{"compound": "trigonal NbTaCN", "space_group": "P3m1, #156", "method": "PBEsol", "energy of formation [eV per atom]": -0.97}